We ran DFT (PBEsol) on Sr2CdSb2 (space group Cmc21) and found that its energy of formation is -0.9 eV/atom.
We ran DFT-LDA on LaYAgCu (space group P4mm) (remark: doubtful: it includes the strain energy of another functional's geometry) and found that its energy of formation is -0.2 eV/atom.
When Ta$_{2}$Ru$_{2}$PtCo$_{3}$ (space group C2/m) is calculated with OFR2, the energy of formation is -0.3 eV/atom.
We ran rev-vdW-DF2 on La$_{2}$Ir$_{2}$Ag (space group Immm) (remark: doubtful: it includes the strain energy of another functional's geometry) and found that its energy of formation is -0.6 eV/atom.
When Ga4AlN2As3 (space group R3m) is calculated with PET-OMAD-S (machine-learned potential), the energy of formation is -0.2 eV/atom.
When Ga3In2P4Sb (space group Cm) is calculated with DFT-LDA (remark: doubtful: it includes the strain energy of another functional's geometry), the energy of formation is -0.2 eV/atom.
We ran LAK on HfZrPtTe4S2 (space group Cm) (remark: doubtful: it includes the strain energy of another functional's geometry) and found that its energy of formation is -0.8 eV/atom.
We ran PET-OMAD-S+D3(BJ) (machine-learned potential) on 2H-tin disulfide and found that its energy of formation is -0.6 eV/atom. Measurements on it find a formation enthalpy of -40 kcal/mol (298 K).
We ran DFT (PBEsol) on In$_{3}$AlN$_{3}$P (space group P3m1) and found that its energy of formation is -0.2 eV/atom.
When TiNbAu (space group P4/nmm) is calculated with DFT-LDA, the energy of formation is -0.3 eV/atom.
When ordered In$_{0.4}$Ga$_{0.6}$N (space group I-4m2) is calculated with r2SCAN+SOC (remark: doubtful: it includes the strain energy of another functional's geometry), the energy of formation is -0.4 eV/atom.
We ran BLYP on Nb$_{2}$PtAl$_{3}$ (space group P3m1) and found that its energy of formation is -0.3 eV/atom.